DFT results

chemisorbed H atom on cyclopentadienyl-modified Ru(0001) (1.3 ligands/nm²), A = 1.59 nm²
functional: rev-vdW-DF2
d_min(H–Ru), adsorbate H to surface Ru: 1.90 Å

hexagonal titanium arsenide TiAs (space group P6_3/mmc), relaxed using the r2SCAN functional
functional: LAK + Boltzmann transport with a constant mean free path
remark: the same calculation in r2SCAN missed its lab check
Hall carrier concentration n_H at 295 K (from the magnitude of the mean R_H): 3.30 ×10²² cm⁻³
Hall mobility μ_H at 295 K per nanometer of mean free path: 0.789 cm²/Vs

clean TiN(100) surface, reaction MoO2Cl2 → MoO2Cl2* (between the inhibitors) at a full inhibitor layer of aniline (bound by aniline → C6H6N* + ½ H2; 4.5 per nm²), supercell area of 1.78 nm²
functional: r²SCAN+rVV10
remark: not checked against measurements; the top may be a constrained point on the way into the layer
transition-state energy referenced to the reactants at infinite separation: 0.69 eV

an isolated pair of neutral Os and Pb atoms, lowest electronic state found, relative to the separate atoms
functional: scalar-relativistic CCSD(T)
remark: not checked against measurements; lacks spin-orbit coupling, which matters here
pair interaction energy at an interatomic distance of 2 Å: 1.958 eV
pair interaction energy at an interatomic distance of 2.2 Å: -1.423 eV

single W atom on freestanding 1H-phase MoSe2 monolayer with both Se atoms removed from each of two neighbouring columns
functional: rev-vdW-DF2 on r²SCAN+rVV10 geometries
remark: the same calculation in r2SCAN+rVV10 missed its lab check
energy at the top of the pass-through barrier, relative to the atom far from the sheet: -6.12 eV
energy of the penetration transition state referenced to the adatom on the pristine sheet: -4.38 eV

reaction MoO2(acac)2* + O* → MoO2(acac)* + CH3C(O)2CHC(CH3)O* on Mo(111), acac: acetylacetonate
functional: RPBE//rev-vdW-DF2
remark: this method puts whole depositions too far uphill
reaction energy with each species adsorbed separately: -0.52 eV

substitutional W on the Ga site plus added F near the a-SiO2/a-InGaZnO4 heterointerface (interface model 2), d_int = 6.8 Å (in a-InGaZnO4, from interface #1)
functional: HSE06
remark: one site in one model; includes a wider rearrangement of the stack; not checked against measurements
F binding energy with E_F at the valence band edge of a-InGaZnO4 (free-atom reference, positive = bound): 1.57 eV
dissociation energy for release of a free F atom, E_F at midgap of a-InGaZnO4: 2.88 eV
energy required to remove the F atom to a free atom, with the Fermi level at the CBM of amorphous InGaZnO4: 4.19 eV

wurtzite GaN with Ca on 8.33% of the cation sites and Sn on 8.33% of the cation sites, stress-free, one quasi-random Ga40Ca4Sn4N48 cell
functional: HSE06
remark: the same calculation in r2SCAN+rVV10 missed its lab check
ordinary component of the high-frequency dielectric tensor, E ⊥ c: 5.29
electronic dielectric constant along [0001]: 5.42

a-SiO2 with a surface OH coverage of 4.1 per nm², bis(cyclopentadienyl)dimethylhafnium adsorbed, supercell area of 1.45 nm²
functional: transition-state theory on optB88-vdW//r²SCAN+rVV10
remark: not checked against measurements; one patch of a glass that a learned potential made; the slab has a lower form
k_B T² d ln k_des/dT for molecular desorption at 250 °C: 1.32 eV
log10 of the rate constant for non-dissociative desorption in s⁻¹ at 150 °C: 2.4
log10 of the rate constant for non-dissociative desorption in s⁻¹ at 250 °C: 5.5
log10 of the rate constant for non-dissociative desorption in s⁻¹ at 350 °C: 7.5
log10 of the rate constant for non-dissociative desorption in s⁻¹ at 450 °C: 8.9

gas-phase dissociative electron attachment e⁻ + RhMeCl2 → RhMeCl⁻ + Cl
functional: B2GP-PLYP-D3(BJ)//ωB97X-D3(BJ)
remark: not checked against measurements; a ground state's spin is unsure
thermochemical threshold at 0 K: 0.77 eV

cation-codoped polar orthorhombic ZrO2 containing Al (9.38% of cation sites) and V (9.38% of cation sites), fully relaxed Zr26Al3V3O64 supercell, one special quasi-random structure
functional: PBEsol
remark: linear only in small fields
mean static relative permittivity at constant strain: 34.2
clamped static relative permittivity along a (long axis): 32.5
ε_22(0), electronic plus ionic, at fixed strain: 31.9
static dielectric constant along the polar c axis at fixed strain: 38.0

Ge(111), with one Cl on each top Ge atom, etch step (*Ge)3GeCl + Cl(g) → (*Ge)2GeCl2 + *Ge• (Cl• breaking the Ge-Ge back bond), 1.25 nm² cell
functional: r²SCAN+rVV10
remark: not checked against measurements; without the halogen atom's spin-orbit coupling
adsorption energy E_ads prior to reaction, with negative values for exothermic adsorption: -0.27 eV

Ru_5 cluster on the clean α-MoO3(010) surface, unreacted adsorbed state
functional: r²SCAN+rVV10
remark: this method missed its lab check; may include a change of the surface itself; an atom lies within the surface
energy of the heaped or upright form less the flat-lying form: 0.13 eV

monoclinic palladium bromide PdBr2 (space group C2/c)
functional: rev-vdW-DF2
remark: has imaginary modes
closest Br–Br separation: 3.347 Å
minimum Br-Pd distance: 2.459 Å
closest Pd–Pd separation: 3.296 Å

Ni(MeCp)2 adsorbed on hydroxylated α-Al2O3(0001), with 15.3 bridging OH per nm², coverage 0.73 per nm², intact
functional: r²SCAN+rVV10
minimum nonbonded H(ads)···O(surf) distance: 2.21 Å
largest-magnitude change in Ni-C bond length on adsorption (signed): 0.015 Å

an isolated pair of neutral P and Mo atoms, lowest electronic state found
functional: scalar-relativistic r²SCAN
ΔE from the lowest to the next-lowest electronic configuration found at R = 1.3 Å: 0.27 eV